{"formula": "Pd6Ge2Si", "sg": "P-62m", "case": "(10-10) surface, 5.8 Å film", "xc": "DFT (LDA)", "E_vac − E_F [eV]": 4.9}
{"formula": "(010)-oriented NiPtW surface", "sg": "#44", "case": "3.8 Å thin film", "xc": "DFT-PBE", "E_vac − E_F [eV]": 5.1}
{"formula": "Co2Fe", "case": "thin film exposing the (0001) face, approx. thickness: 12 Å, orientation: {111} (parent cubic basis), substitution: Pt for outermost Co", "xc": "PW91", "E_vac − E_F [eV]": 5.1}
{"formula": "LuAl3", "sg": "P63/mmc", "case": "(0001) surface, 9.2 Å film", "xc": "DFT (LDA)", "E_vac − E_F [eV]": 4.2}
{"formula": "(010)-oriented orthorhombic iron ditelluride surface", "case": "9.4 Å thin film", "xc": "DFT (LDA)", "remark": "doubtful", "E_vac − E_F [eV]": 5.0}
{"formula": "PTe2TiZr", "sg": "#160", "case": "two-dimensional crystal, 1 layer thick", "xc": "DFT (LDA)", "E_vac − E_F [eV]": 5.2}
{"formula": "Ge3SSeTe", "sg": "#156", "case": "two-dimensional crystal, 2L", "xc": "rev-vdW-DF2", "remark": "doubtful", "E_vac − E_F [eV]": 6.0}
{"formula": "calcium monosilicide (CaSi)", "case": "thin film exposing the (001) face, around 10 angstroms thick, outermost calcium swapped out for barium", "xc": "DFT-PBEsol", "E_vac − E_F [eV]": 2.2}
{"formula": "Pt2GeSi", "sg": "Pmc21", "case": "(010) surface, 6.1 Å film", "xc": "DFT-PBE", "E_vac − E_F [eV]": 4.7}
{"formula": "IrPt", "sg": "Pmmn", "case": "(010) surface, 11.6 Å film", "xc": "DFT-r2SCAN", "E_vac − E_F [eV]": 5.7}
{"formula": "tungsten mononitride (WN)", "case": "thin film exposing the (10-10) face, approximately 8 Å thick", "xc": "DFT-PBEsol", "E_vac − E_F [eV]": 4.5}
{"formula": "(001)-oriented HfNbO4 surface", "sg": "#14", "case": "8.0 Å thin film", "xc": "BLYP", "E_vac − E_F [eV]": 3.2}